Calculated properties

Calculations on the C–Ga complex (C_O–Ga_Zr) in monoclinic zirconium(IV) oxide (most favourable atomic arrangement for each defect charge) with DD-r²SCAN (remark: not checked against measurements) yield a relaxation volume for q = -3, E_F at the VBM of 13.2 Å^3, a relaxation volume at charge -3, Fermi level at the bottom of the conduction band of 12.2 Å^3, a dΔE_f/dε for (001) in-plane biaxial strain (positive in tension), q = -3, ε_F = 0 at the VBM of -165 meV/% and a formation energy change per unit tensile strain under [100] uniaxial stress, q = -3, E_F at the valence band maximum of -219 meV/%.